| formula | symmetry | case | theory | surface energy per unit area [J/m²] |
|---|---|---|---|---|
| BaCuTe2O7 | Ama2 | (010) surface, ending in half a plane of O over O | DFT-r2SCAN | 0.7 |
| (001)-oriented Y4N2Te3 surface | P21/c | Te termination above 2 Te | r²SCAN+rVV10 | 0.7 |
| (103)-oriented SrGeOSe2 surface | P212121 | SrO (out of SrO2Se) termination above Se, Se, OSe (out of SrO2Se) and GeSe | DFT-r2SCAN | 0.5 |
| (011)-oriented β-vanadyl sulfate surface | Pnma | half a layer of O termination above S, half a layer of O and 2 O | r²SCAN+U | 0.6 |
| (100)-oriented C15 SrIr2 surface | - | half a layer of Ir termination above Sr | DFT-r2SCAN | 1.4 |
| (001)-oriented TiCu2 surface | Cmcm | TiCu2 termination above TiCu2 | DFT-r2SCAN | 1.8 |
| TeSeO | P21/m | (10-1) surface, ending in Te over O | r²SCAN+rVV10 | 0.3 |
| (001)-oriented La2MoN4 surface | P21/c | LaN termination above N | DFT-r2SCAN | 1.1 |
| AlF3 (aluminum fluoride) | P4/mbm | (310)-oriented surface, AlF3 termination above 2 F | DFT-r2SCAN | 1.4 |
| (001)-oriented MgV2O5 surface | Cmcm | O termination above V | r²SCAN+U | 1.1 |
| (01-12)-oriented beta-lanthanum scandium borate surface | R32 | half a layer of O termination above ScB, half a layer of O and O | DFT-r2SCAN | 1.1 |
| (010)-oriented Ba2CaIn2P4 surface | C2/m | Ba2CaIn2P4 termination above Ba2CaIn2P4 | r²SCAN+rVV10 | 1.0 |
| (100)-oriented YPdPt2 surface | P4/mmm | half a layer of PdPt termination above YPt | DFT-r2SCAN | 1.9 |
| SnP3 (tin triphosphide) | R-3m | (10-11)-oriented surface, SnP termination above 2 P | DFT-r2SCAN | 0.4 |
| (10-1)-oriented TeOF2 surface | P21 | F termination above F, 2 Te and O | DFT-r2SCAN | 0.2 |
| (100)-oriented MgHg2Se3 surface | Imm2 | MgHg2Se3 termination above MgHg2Se3 | r²SCAN+rVV10 | 0.4 |
| (110)-oriented rocksalt strontium oxide surface | - | half a layer of SrO termination above SrO | DFT-r2SCAN | 1.0 |
| (001)-oriented K2(OH)Br surface | P21/m | K termination above Br | DFT-r2SCAN | 0.3 |
| jeppeite (potassium hexatitanate) | - | (010)-oriented surface, K2Ti6O13 termination above K2Ti6O13 | DFT-r2SCAN | 0.9 |
| (110)-oriented β-lithium orthotantalate surface | - | Li2O2 termination above Li | DFT-r2SCAN | 0.9 |
| YbAgO2 | R-3m | (01-15) surface, ending in half a plane of Ag over O | DFT-r2SCAN | 1.0 |
| (100)-oriented ErCoSi surface | Pnma | Er termination above Co | DFT-r2SCAN | 1.8 |
| L12 MnZn3 | Pm-3m | (110) surface, ending in half a plane of MnZn over 2 Zn | DFT-r2SCAN | 1.4 |
| (110)-oriented Y4HfN5 surface | I4 | Y termination above N | DFT-r2SCAN | 1.9 |